Relaxed structures from a DFT study of interstitial Ge near the interface of HfO2/SiO2 on Si0.75Ge0.25(001) strained to Si

They can include metastable forms and reference structures, such as a clean host or a free molecule. Learned potentials proposed many of the starting structures, and made any amorphous part.

A periodic cell (Ge23H4Hf33O130Si100, charge +1, net moment 1 μB), relaxed in HSE06:
290
Lattice="10.8885 0 0 0 10.8885 0 1.0626 -0.3853 38.1647" pbc="T T T"
O 2.802 2.788 0.138
Si 4.024 3.864 0.234
O 8.269 8.188 0.182
Si 9.45 9.303 0.194
Si 1.568 1.753 0.34
Si 2.118 7.133 0.256
Si 4.104 9.482 0.311
Si 7.149 7.043 0.389
Si 7.392 1.718 0.522
Si 9.017 3.462 0.533
Ge 10.569 5.762 0.671
Si 0.261 8.209 1.471
Ge 2.802 0.081 1.579
Si 5.622 2.762 1.643
Si 3.072 5.529 1.642
Si 8.495 0.037 1.664
Ge 8.176 5.397 1.736
Ge 5.556 8.21 1.663
Ge 10.919 2.745 1.787
Si 4.272 1.37 2.994
Ge 1.556 4.212 2.997
Si 9.836 6.779 3.002
Si 1.537 9.511 3.019
Ge 7.006 9.613 2.998
Si 4.339 6.795 3.133
Si 9.751 1.268 3.202
Si 6.899 4.026 3.192
Si 5.606 0.033 4.405
Ge 2.916 2.731 4.391
Si 2.92 8.174 4.403
Ge 8.377 8.157 4.364
Si 8.359 2.683 4.469
Si 0.216 5.481 4.469
Si 5.647 5.457 4.536
Si 0.252 10.827 4.494
Si 1.583 1.349 5.829
Si 6.968 1.351 5.783
Si 4.256 4.091 5.809
Si 9.739 4.078 5.808
Si 1.57 6.838 5.785
Si 7.045 6.8 5.845
Si 4.286 9.534 5.794
Si 9.747 9.493 5.792
Si 2.963 0.026 7.185
Ge 8.354 -0.02 7.15
Si 0.209 2.712 7.181
Ge 5.609 2.706 7.168
Ge 2.91 5.468 7.186
Si 8.414 5.453 7.193
Ge 11.07 8.128 7.194
Si 5.661 8.178 7.179
Si 9.736 1.349 8.54
Si 4.289 1.355 8.603
Si 1.544 4.085 8.564
Ge 7 4.104 8.56
Si 4.324 6.805 8.561
Si 9.723 6.781 8.619
Si 7.009 9.515 8.577
Ge 1.571 9.552 8.56
Si 5.691 0.012 9.941
Si 11.035 -0.015 9.923
Si 2.948 2.778 9.914
Ge 8.359 2.679 9.962
Si 11.097 5.428 9.96
Si 5.633 5.454 9.957
Ge 2.967 8.16 9.968
Si 8.36 8.167 9.955
Si 1.551 1.38 11.137
Si 9.703 4.096 11.293
Si 1.563 6.789 11.333
Si 6.984 6.815 11.296
Si 4.377 9.548 11.297
Si 6.998 1.324 11.407
Si 4.309 4.098 11.366
Si 9.695 9.527 11.361
Ge 2.96 0.094 12.511
Ge 11.055 2.64 12.551
Si 2.981 5.523 12.707
Ge 8.333 5.46 12.696
Si 11.096 8.163 12.682
Si 8.335 -0.043 12.803
Si 5.658 2.715 12.766
Ge 5.685 8.177 12.756
Ge 1.564 4.06 13.88
Si 1.646 9.578 13.871
Si 4.286 1.316 14.08
Si 9.764 1.299 14.067
Si 9.742 6.835 14.077
Si 6.98 4.088 14.159
Si 4.238 6.898 14.19
Ge 7.035 9.506 14.354
Si 2.638 2.489 15.23
Si 10.913 5.195 15.225
Si 0.545 0.158 15.293
Si 8.704 2.951 15.316
Si 3.257 8.756 15.35
Si 5.841 5.743 15.45
Si 5.053 10.401 15.397
Si 8.255 7.817 15.63
O 1.565 1.36 15.715
O 9.808 4.085 15.769
O 7.067 6.733 15.87
H 0.788 5.799 16.334
O 8.167 2.182 16.649
O 3.052 3.291 16.571
O 11.194 10.229 16.694
H 5.294 -0.059 16.803
O 2.476 8.639 16.814
O 5.119 5.396 16.864
O 8.902 8.059 17.118
Si 1.28 9.353 17.674
O 6.472 3.538 18.031
Si 7.857 2.708 18.15
Si 2.586 3.372 18.118
O 1.067 3.973 18.227
O 10.043 5.903 18.153
Si 5.314 4.636 18.27
Si 9.794 7.489 18.36
O 11.223 8.241 18.365
O 9.222 3.467 18.624
O 2.668 1.894 18.733
O 3.825 4.205 18.776
Si 10.5 4.481 18.802
O 1.965 10.258 18.821
O 7.455 1.496 19.11
O 5.945 5.556 19.44
Si 2.057 0.747 19.673
O 9.018 7.735 19.785
O 11.441 1.252 20.036
O 6.658 10.069 20.12
Si 7.524 0.54 20.398
O 10.71 4.713 20.371
O 9.116 0.25 20.593
O 2.919 0.572 21.018
Si 6.372 5.181 20.959
Si 10.38 1.021 21.204
O 7.813 4.528 21.242
Si 9.191 7.979 21.382
Hf 5.989 8.792 21.446
O 5.266 4.158 21.588
O 6.364 6.653 21.656
O 7.062 1.204 21.785
O 3.239 5.758 21.825
O 10.35 8.941 21.766
O 10.023 2.405 22.046
Hf 9.701 4.455 21.982
O 4.147 8.227 22.043
O 9.31 6.567 22.227
O 7.842 8.55 22.191
O 2.841 3.147 22.324
Si 3.876 4.368 22.349
O 1.551 7.706 22.303
O 11.035 0.274 22.485
Si 3.009 7.187 22.527
O 5.408 10.254 22.726
Hf 3.125 1.035 22.927
O 11.267 4.803 23.302
Hf 0.693 9.234 23.281
O 2.588 9.959 23.437
Hf 7.565 6.629 23.477
Hf 6.569 0.846 23.672
O 4.881 1.935 23.723
O 1.575 1.82 23.874
O 3.832 4.596 24.004
O 6.459 5.004 23.983
Hf 10.427 1.543 24.097
O 8.844 4.861 24.099
O 8.396 1.983 24.154
O 3.339 7.207 24.2
O 5.87 7.602 24.202
Hf 1.833 3.83 24.326
Hf 4.437 9.188 24.274
O 11.452 7.828 24.812
Hf 10.416 6.032 24.877
O 8.717 7.436 24.933
O 10.632 10.613 24.886
O 6.209 10.153 25.043
Hf 5.03 5.915 25.144
O 3.701 0.334 25.219
Hf 7.491 3.605 25.168
O 10.993 3.064 25.41
O 1.364 5.483 25.608
O 6.564 1.675 25.678
Hf 4.526 2.191 25.853
O 2.702 3.008 26.046
O 5.576 4.007 26.092
Hf 2.145 7.315 26.159
O 3.697 8.773 26.174
O 6.688 6.268 26.485
O 3.743 6.025 26.665
O 8.603 9.764 26.669
O 9.777 5.994 26.756
Hf 6.823 -0.244 26.897
Hf 8.293 7.577 26.928
Hf 10.521 10.428 26.935
O 1.447 0.774 27.015
O 1.271 9.12 27.023
O 7.976 3.749 27.066
Hf 3.012 10.472 27.053
O 9.921 1.455 27.196
Hf 0.927 2.712 27.304
O 4.678 0.906 27.501
O 6.499 8.823 27.707
Hf 6.5 4.917 28.048
O 1.924 6.894 28.219
O 9.968 7.928 28.172
O 7.249 1.137 28.332
O 10.376 3.91 28.359
Hf 8.862 2.494 28.527
O 2.23 3.781 28.477
O 4.896 3.684 28.631
Hf 3.368 5.466 28.641
O 8.019 6.165 28.701
Hf 9.951 5.857 28.888
O 5.207 6.398 29
O 2.761 9.711 29.018
O 10.612 10.324 29.021
Hf 0.824 8.508 29.121
Hf 5.584 1.879 29.346
O 0.909 1.865 29.523
Hf 5.768 8.333 29.53
O 7.285 3.456 29.563
O 5.391 10.48 29.795
O 3.722 1.506 30.058
O 11.051 6.938 30.271
O 9.25 1.859 30.423
Hf 2.346 2.967 30.355
O 2.879 5.106 30.532
O 7.378 8.217 30.521
Hf 10.881 0.48 30.729
Hf 3.595 10.365 30.66
O 9.535 4.628 30.931
O 4.408 8.479 31.037
O 0.905 9.356 31.033
O 5.852 2.479 31.405
Hf 7.92 3.227 31.542
O 1.94 0.846 31.76
O 1.064 3.68 31.832
Si 10.581 4.484 32.138
Si 7.713 8.413 32.083
O 3.512 3.391 32.216
O 7.072 4.911 32.241
Hf 11.159 7.856 32.275
O 9.879 0.089 32.437
O 2.399 7.211 32.408
O 9.17 7.856 32.361
O 7.458 9.956 32.467
Hf 2.514 5.187 32.599
Si 4.826 2.597 32.668
O 7.822 1.711 32.81
O 11.239 5.806 32.778
O 3.221 9.842 32.844
O 6.51 7.589 32.901
Si 8.41 0.243 33.075
Si 2.741 0.471 33.141
O 4.242 1.13 33.066
O 4.737 5.952 33.096
Hf 4.071 7.957 33.074
Si 6.383 5.94 33.235
O 9.786 3.579 33.264
O 5.419 3.31 34.015
O 11.207 8.692 34.091
O 1.915 0.774 34.463
O 2.457 5.218 34.575
O 8.257 0.043 34.702
O 7.2 5.844 34.651
Si 9.981 3.41 34.907
O 3.446 7.649 34.954
O 11.509 2.876 35.277
O 9.295 7.432 35.422
O 3.481 2.517 35.521
O 8.807 2.463 35.457
Si 5.104 2.774 35.529
O 9.618 4.874 35.485
Si 10.782 8.121 35.518
Si 1.952 1.935 35.594
Si 8.49 6.046 35.616
Si 2.489 6.485 35.562
Si 7.797 1.212 35.706
O 6.191 1.554 35.667
O 11.875 6.996 35.92
O 5.435 3.751 36.804
O 10.8 9.199 36.774
O 2.953 5.929 37.037
O 1.855 1.235 37.059
O 7.846 6.013 37.114
O 8.074 0.724 37.222
H 5.866 9.705 37.318
H 10.541 3.485 37.356
O 4.079 8.004 37.933

A periodic cell (Ge23H4Hf33O130Si100, charge +2), relaxed in HSE06:
290
Lattice="10.8885 0 0 0 10.8885 0 1.0626 -0.3853 38.1647" pbc="T T T"
O 2.805 2.829 0.163
Si 4.05 3.88 0.211
Si 2.086 7.134 0.239
O 8.372 8.107 0.195
Si 9.498 9.277 0.183
Si 1.626 1.733 0.316
Si 4.134 9.45 0.27
Si 7.204 7.012 0.381
Si 7.404 1.696 0.508
Si 9.047 3.459 0.502
Ge 10.883 5.267 1.06
Si 0.3 8.207 1.492
Ge 2.857 0.068 1.551
Si 5.65 2.785 1.625
Si 3.108 5.547 1.623
Ge 5.598 8.196 1.636
Si 8.52 0.017 1.651
Ge 0.072 2.653 1.808
Ge 8.241 5.392 1.762
Si 4.304 1.377 2.962
Ge 1.618 4.224 3.048
Si 9.836 6.861 3.005
Si 1.555 9.548 2.999
Ge 7.017 9.615 2.993
Si 4.347 6.829 3.129
Si 9.707 1.264 3.235
Si 6.909 4.044 3.18
Si 5.618 0.047 4.397
Ge 2.96 2.694 4.422
Si 2.928 8.215 4.394
Ge 8.366 8.181 4.404
Si 0.264 -0.046 4.488
Si 8.34 2.709 4.483
Si 0.212 5.526 4.463
Si 5.653 5.478 4.52
Si 1.57 1.358 5.843
Si 6.967 1.361 5.79
Si 4.265 4.123 5.808
Si 9.739 4.103 5.801
Si 1.586 6.872 5.777
Si 9.758 9.519 5.801
Si 4.295 9.558 5.793
Si 7.032 6.813 5.858
Si 2.97 0.042 7.189
Ge 8.359 0 7.159
Si 0.208 2.742 7.183
Ge 5.606 2.719 7.169
Ge 2.908 5.49 7.185
Si 8.414 5.471 7.195
Ge 11.076 8.145 7.197
Si 5.658 8.2 7.186
Si 9.737 1.375 8.544
Si 4.286 1.374 8.609
Si 1.546 4.108 8.566
Ge 6.999 4.121 8.561
Si 4.322 6.826 8.565
Si 9.723 6.799 8.62
Si 7.012 9.533 8.581
Ge 1.573 9.57 8.564
Si 5.691 0.03 9.942
Si 11.035 0.006 9.924
Si 2.947 2.799 9.917
Ge 8.355 2.697 9.967
Si 11.096 5.447 9.961
Si 5.633 5.473 9.959
Ge 2.966 8.178 9.975
Si 8.361 8.184 9.958
Si 1.551 1.399 11.139
Si 9.701 4.117 11.295
Si 1.56 6.806 11.336
Si 6.984 6.833 11.298
Si 4.379 9.566 11.3
Si 6.995 1.34 11.411
Si 4.309 4.117 11.368
Si 9.694 9.546 11.361
Ge 2.961 0.112 12.512
Ge 11.05 2.656 12.551
Si 2.979 5.54 12.707
Ge 8.332 5.478 12.701
Si 11.094 8.18 12.683
Si 8.332 -0.028 12.804
Si 5.656 2.732 12.768
Ge 5.685 8.193 12.759
Ge 1.561 4.076 13.878
Si 1.647 9.594 13.867
Si 4.285 1.332 14.083
Si 9.761 1.313 14.067
Si 9.741 6.853 14.079
Si 6.979 4.103 14.159
Si 4.236 6.914 14.19
Ge 7.033 9.522 14.359
Si 2.633 2.505 15.231
Si 10.913 5.211 15.229
Si 0.542 0.169 15.291
Si 8.7 2.963 15.318
Si 3.255 8.771 15.35
Si 5.051 10.417 15.4
Si 5.836 5.755 15.453
Si 8.254 7.831 15.635
O 1.56 1.373 15.702
O 9.806 4.099 15.757
O 7.064 6.747 15.855
H 0.792 5.814 16.334
O 8.161 2.191 16.642
O 3.043 3.309 16.567
O 11.19 10.235 16.683
H 5.295 -0.04 16.803
O 2.469 8.647 16.804
O 5.115 5.407 16.861
O 8.898 8.071 17.117
Si 1.274 9.36 17.672
O 6.46 3.54 18.017
Si 7.847 2.714 18.148
Si 2.576 3.384 18.118
O 10.038 5.911 18.14
O 1.057 3.983 18.216
Si 5.308 4.642 18.27
Si 9.789 7.494 18.362
O 11.218 8.248 18.358
O 9.212 3.478 18.611
O 2.66 1.903 18.721
O 3.817 4.217 18.77
Si 10.491 4.49 18.799
O 1.964 10.269 18.808
O 7.448 1.498 19.102
O 5.946 5.559 19.435
Si 2.053 0.757 19.667
O 9.013 7.736 19.783
O 11.436 1.257 20.026
O 6.654 10.071 20.112
Si 7.519 0.541 20.392
O 10.701 4.722 20.365
O 9.113 0.253 20.58
O 2.918 0.577 21.008
Si 6.369 5.182 20.957
Si 10.375 1.023 21.196
O 7.809 4.528 21.235
Si 9.185 7.981 21.382
Hf 5.984 8.795 21.44
O 5.261 4.158 21.581
O 6.36 6.655 21.652
O 7.059 1.205 21.779
O 3.235 5.759 21.82
O 10.346 8.943 21.759
O 10.018 2.407 22.038
Hf 9.694 4.456 21.98
O 4.145 8.226 22.043
O 9.304 6.569 22.225
O 7.836 8.553 22.187
O 2.836 3.148 22.317
Si 3.872 4.368 22.343
O 1.547 7.707 22.297
O 11.032 0.276 22.476
Si 3.004 7.187 22.523
O 5.404 10.255 22.721
Hf 3.121 1.036 22.92
O 11.262 4.804 23.296
Hf 0.69 9.235 23.274
O 2.584 9.961 23.43
Hf 7.558 6.629 23.475
Hf 6.565 0.845 23.667
O 4.876 1.933 23.719
O 1.571 1.82 23.868
O 3.828 4.594 23.999
O 6.454 5.003 23.981
Hf 10.422 1.543 24.088
O 8.391 1.983 24.15
O 8.839 4.86 24.093
O 3.332 7.205 24.197
O 5.865 7.6 24.202
Hf 1.829 3.83 24.319
Hf 4.432 9.187 24.268
O 11.448 7.828 24.806
Hf 10.411 6.032 24.869
O 8.712 7.435 24.93
O 10.63 10.615 24.88
O 6.204 10.151 25.038
Hf 5.024 5.913 25.141
O 3.696 0.333 25.219
Hf 7.487 3.603 25.165
O 10.987 3.063 25.404
O 1.358 5.482 25.603
O 6.558 1.673 25.674
Hf 4.52 2.191 25.847
O 2.695 3.008 26.041
O 5.571 4.006 26.093
Hf 2.139 7.314 26.152
O 3.692 8.771 26.17
O 6.682 6.266 26.484
O 3.737 6.022 26.663
O 8.6 9.761 26.663
O 9.771 5.99 26.751
Hf 6.821 -0.249 26.89
Hf 8.286 7.575 26.922
Hf 10.517 10.427 26.926
O 1.443 0.773 27.016
O 1.265 9.118 27.019
Hf 3.009 10.471 27.047
O 7.969 3.745 27.066
O 9.918 1.453 27.193
Hf 0.92 2.711 27.292
O 4.67 0.908 27.501
O 6.5 8.818 27.708
Hf 6.492 4.913 28.043
O 1.911 6.886 28.215
O 9.963 7.923 28.167
O 7.243 1.13 28.329
O 10.37 3.904 28.359
Hf 8.855 2.489 28.521
O 2.222 3.776 28.475
O 4.887 3.679 28.633
Hf 3.359 5.463 28.634
O 8.014 6.158 28.7
Hf 9.946 5.854 28.873
O 5.198 6.394 28.999
O 2.757 9.699 29.014
O 10.607 10.319 29.018
Hf 0.818 8.505 29.112
Hf 5.575 1.871 29.334
O 0.904 1.86 29.53
Hf 5.765 8.326 29.527
O 7.276 3.448 29.562
O 5.38 10.465 29.79
O 3.718 1.495 30.066
Hf 2.344 2.96 30.347
O 11.039 6.936 30.272
O 9.238 1.848 30.423
O 2.871 5.104 30.532
O 7.373 8.21 30.528
Hf 10.874 0.475 30.722
Hf 3.585 10.351 30.655
O 9.526 4.611 30.94
O 4.407 8.469 31.048
O 0.907 9.35 31.03
O 5.852 2.461 31.404
Hf 7.913 3.216 31.53
O 1.937 0.835 31.768
O 1.065 3.672 31.833
Si 10.581 4.472 32.136
Si 7.708 8.41 32.087
O 3.513 3.387 32.215
O 7.072 4.9 32.252
Hf 11.152 7.846 32.256
O 9.879 0.081 32.438
O 2.393 7.204 32.412
O 9.165 7.858 32.375
O 7.45 9.953 32.475
Hf 2.509 5.179 32.587
Si 4.824 2.587 32.659
O 7.825 1.713 32.83
O 11.233 5.798 32.776
O 6.509 7.582 32.912
O 3.223 9.835 32.858
Si 8.41 0.239 33.069
Si 2.741 0.463 33.142
O 4.238 1.131 33.088
O 4.734 5.945 33.111
Hf 4.064 7.949 33.073
Si 6.38 5.934 33.237
O 9.801 3.564 33.275
O 5.423 3.304 34.008
O 11.217 8.669 34.092
O 1.921 0.77 34.474
O 2.432 5.199 34.577
O 8.268 0.038 34.704
O 7.198 5.835 34.661
Si 9.993 3.406 34.906
O 3.426 7.632 34.967
O 11.517 2.874 35.303
O 9.287 7.433 35.442
O 3.493 2.512 35.546
O 8.827 2.462 35.49
Si 5.114 2.774 35.514
O 9.63 4.869 35.494
Si 10.783 8.108 35.511
Si 1.962 1.935 35.59
Si 8.495 6.036 35.607
Si 2.466 6.466 35.557
Si 7.808 1.211 35.694
O 6.204 1.56 35.682
O 11.858 6.981 35.956
O 5.446 3.76 36.791
O 10.807 9.201 36.771
O 2.925 5.905 37.044
O 1.869 1.242 37.07
O 7.868 5.985 37.123
O 8.082 0.713 37.22
H 5.879 9.669 37.268
H 10.633 3.522 37.359
O 4.088 7.98 37.933

A periodic cell (Ge23H4Hf33O130Si100), relaxed in HSE06:
290
Lattice="10.8885 0 0 0 10.8885 0 1.0626 -0.3853 38.1647" pbc="T T T"
O 2.893 2.653 0.097
Si 4.036 3.812 0.233
O 8.327 8.084 0.179
Si 9.474 9.235 0.223
Si 1.603 1.685 0.327
Si 2.021 7.096 0.287
Si 4.085 9.438 0.344
Si 9.006 3.573 0.411
Si 7.19 6.957 0.435
Si 7.448 1.746 0.491
Si 0.25 8.121 1.51
Si 8.499 0.022 1.635
Ge 2.808 0.051 1.621
Si 5.656 2.759 1.643
Si 3.042 5.483 1.618
Ge 0.073 2.77 1.737
Ge 5.584 8.178 1.656
Ge 8.233 5.344 1.8
Si 4.287 1.367 2.983
Ge 1.572 4.191 3.024
Si 9.799 6.76 2.952
Si 1.486 9.508 3.004
Ge 7.019 9.597 2.999
Si 9.72 1.316 3.148
Si 4.306 6.787 3.107
Si 6.854 4.071 3.193
Si 5.609 0.026 4.395
Ge 2.939 2.729 4.4
Si 8.319 2.714 4.442
Si 0.188 5.491 4.434
Ge 8.409 8.14 4.356
Si 2.89 8.184 4.378
Si 0.23 -0.019 4.46
Si 5.603 5.474 4.545
Si 1.569 1.363 5.815
Si 6.965 1.357 5.769
Si 4.237 4.11 5.828
Si 9.72 4.089 5.785
Si 1.548 6.841 5.759
Si 7.025 6.826 5.828
Si 4.269 9.534 5.774
Si 9.726 9.531 5.772
Ge 8.341 -0.004 7.149
Si 2.95 0.033 7.167
Ge 5.605 2.715 7.157
Si 11.081 2.729 7.166
Ge 2.876 5.482 7.186
Si 8.395 5.469 7.17
Si 5.643 8.189 7.171
Ge 11.057 8.153 7.164
Si 9.724 1.366 8.531
Ge 6.992 4.117 8.548
Ge 1.558 9.561 8.546
Si 4.276 1.365 8.587
Si 1.518 4.099 8.561
Si 4.303 6.818 8.551
Si 9.708 6.801 8.593
Si 6.99 9.53 8.568
Si 5.674 0.026 9.934
Si 11.023 -0.003 9.909
Si 2.932 2.79 9.9
Si 5.617 5.465 9.944
Si 8.346 8.18 9.941
Ge 8.348 2.696 9.955
Si 11.075 5.449 9.95
Ge 2.951 8.174 9.961
Si 1.538 1.392 11.127
Si 9.687 4.115 11.286
Si 1.546 6.804 11.326
Si 6.969 6.827 11.282
Si 9.681 9.541 11.348
Si 4.361 9.562 11.29
Si 6.984 1.339 11.397
Si 4.294 4.11 11.353
Ge 2.945 0.107 12.505
Ge 11.043 2.656 12.54
Si 2.967 5.535 12.697
Ge 8.316 5.476 12.688
Ge 5.672 8.188 12.745
Si 11.08 8.178 12.675
Si 8.323 -0.029 12.792
Si 5.644 2.729 12.757
Ge 1.552 4.072 13.874
Si 1.631 9.592 13.867
Si 4.273 1.329 14.072
Si 9.753 1.314 14.058
Si 6.967 4.102 14.15
Si 9.726 6.849 14.069
Si 4.226 6.909 14.182
Ge 7.023 9.518 14.344
Si 2.626 2.501 15.223
Si 10.898 5.207 15.215
Si 0.534 0.175 15.287
Si 8.691 2.966 15.306
Si 3.246 8.768 15.339
Si 5.831 5.756 15.443
Si 5.041 10.412 15.387
Si 8.241 7.83 15.623
O 1.552 1.375 15.719
O 9.794 4.099 15.77
O 7.053 6.747 15.876
H 0.769 5.811 16.329
O 8.155 2.2 16.646
O 3.046 3.299 16.57
O 11.184 10.248 16.694
H 5.278 -0.05 16.796
O 2.468 8.655 16.812
O 5.116 5.399 16.862
O 8.891 8.069 17.116
Si 1.271 9.367 17.666
Si 7.852 2.718 18.147
Si 2.58 3.383 18.113
O 6.463 3.542 18.052
O 1.061 3.985 18.228
O 10.035 5.917 18.16
Si 5.306 4.647 18.269
Si 9.785 7.503 18.354
O 11.214 8.256 18.362
O 9.216 3.477 18.626
O 2.661 1.908 18.738
O 3.817 4.217 18.777
Si 10.494 4.492 18.8
O 1.955 10.269 18.821
O 7.463 1.497 19.105
O 5.936 5.57 19.441
Si 2.05 0.757 19.672
O 9.013 7.752 19.785
O 11.434 1.26 20.039
O 6.654 10.079 20.125
Si 7.521 0.549 20.398
O 10.706 4.72 20.372
O 9.111 0.256 20.604
O 2.912 0.581 21.019
Si 6.371 5.192 20.957
Si 10.376 1.03 21.209
O 7.81 4.537 21.239
Si 9.189 7.99 21.381
Hf 5.987 8.801 21.45
O 5.264 4.17 21.589
O 6.365 6.664 21.655
O 7.054 1.218 21.782
O 3.236 5.769 21.825
O 10.349 8.948 21.771
Hf 9.699 4.464 21.982
O 4.144 8.236 22.034
O 10.022 2.414 22.05
O 9.306 6.577 22.223
O 7.841 8.562 22.193
O 2.841 3.156 22.325
Si 3.874 4.379 22.349
O 1.548 7.714 22.308
O 11.032 0.283 22.49
Si 3.008 7.199 22.527
O 5.403 10.266 22.727
Hf 3.126 1.043 22.928
O 11.266 4.811 23.303
Hf 0.69 9.243 23.287
O 2.586 9.967 23.438
Hf 7.567 6.641 23.479
Hf 6.568 0.857 23.672
O 4.88 1.945 23.724
O 1.575 1.827 23.873
O 3.829 4.61 24.002
O 6.46 5.016 23.978
Hf 10.427 1.55 24.104
O 8.844 4.871 24.1
O 8.396 1.991 24.153
O 3.341 7.22 24.199
O 5.871 7.615 24.199
Hf 1.833 3.837 24.329
Hf 4.436 9.203 24.28
O 11.453 7.836 24.817
Hf 10.417 6.04 24.881
O 8.72 7.446 24.934
O 10.633 10.619 24.888
O 6.215 10.163 25.041
Hf 5.032 5.925 25.143
O 3.706 0.338 25.219
Hf 7.489 3.614 25.168
O 10.995 3.071 25.411
O 1.367 5.491 25.608
O 6.565 1.684 25.676
Hf 4.527 2.196 25.858
O 2.704 3.013 26.044
O 5.576 4.014 26.083
Hf 2.148 7.322 26.166
O 3.701 8.781 26.18
O 6.692 6.274 26.48
O 3.746 6.031 26.661
O 8.605 9.772 26.672
O 9.78 6.004 26.758
Hf 6.824 -0.234 26.899
Hf 8.297 7.585 26.932
Hf 10.523 10.435 26.943
O 1.451 0.779 27.007
O 1.274 9.126 27.028
O 7.978 3.758 27.063
Hf 3.013 10.477 27.065
O 9.922 1.462 27.196
Hf 0.929 2.716 27.313
O 4.685 0.906 27.497
O 6.499 8.832 27.702
Hf 6.506 4.924 28.048
O 1.937 6.906 28.222
O 9.969 7.935 28.177
O 7.255 1.149 28.328
O 10.378 3.92 28.355
Hf 8.868 2.503 28.536
O 2.234 3.786 28.473
O 4.904 3.691 28.618
Hf 3.374 5.469 28.644
O 8.018 6.178 28.697
Hf 9.95 5.862 28.901
O 5.211 6.406 28.995
O 2.76 9.733 29.028
O 10.615 10.331 29.02
Hf 0.824 8.513 29.131
Hf 5.592 1.89 29.352
O 0.906 1.872 29.507
Hf 5.77 8.342 29.527
O 7.291 3.468 29.563
O 5.407 10.501 29.797
O 3.723 1.522 30.04
O 11.059 6.935 30.267
O 9.256 1.868 30.423
Hf 2.34 2.971 30.358
O 2.886 5.101 30.526
O 7.376 8.209 30.518
Hf 10.884 0.484 30.736
Hf 3.61 10.39 30.669
O 9.534 4.643 30.919
O 4.41 8.493 31.021
O 0.882 9.357 31.038
O 5.847 2.498 31.397
Hf 7.92 3.234 31.556
O 1.934 0.856 31.744
O 1.052 3.684 31.825
Si 10.57 4.487 32.137
Si 7.712 8.404 32.082
O 3.503 3.389 32.215
O 7.071 4.915 32.25
Hf 11.159 7.858 32.296
O 9.872 0.088 32.429
O 2.399 7.209 32.384
O 9.17 7.848 32.351
O 7.457 9.948 32.455
Hf 2.507 5.186 32.604
Si 4.82 2.595 32.665
O 7.806 1.696 32.787
O 11.232 5.805 32.779
O 3.201 9.844 32.817
O 6.509 7.585 32.901
O 4.24 1.112 33.009
Si 8.402 0.236 33.072
Si 2.728 0.475 33.139
O 4.735 5.957 33.097
Hf 4.069 7.961 33.058
O 9.755 3.575 33.241
Si 6.381 5.938 33.253
O 5.415 3.293 34.013
O 11.195 8.672 34.106
O 1.912 0.78 34.454
O 2.464 5.247 34.563
O 8.25 0.034 34.693
O 7.192 5.84 34.666
Si 9.951 3.378 34.9
O 3.429 7.699 34.919
O 11.449 2.787 35.24
O 8.74 2.468 35.424
O 9.29 7.406 35.426
O 3.475 2.483 35.484
Si 5.09 2.745 35.532
O 9.62 4.853 35.466
Si 10.772 8.099 35.542
O 6.161 1.509 35.64
Si 1.938 1.913 35.641
Si 8.486 6.02 35.641
Si 2.506 6.519 35.552
Si 7.768 1.193 35.705
O 11.876 6.973 35.918
O 5.436 3.721 36.795
O 10.795 9.167 36.794
O 1.923 1.061 37.032
O 3.031 5.979 36.986
H 1.958 3.51 37.128
O 7.862 5.96 37.137
O 8.06 0.725 37.215
H 5.803 9.654 37.319
O 4.03 7.973 38.032
Ge 1.096 4.441 38.073
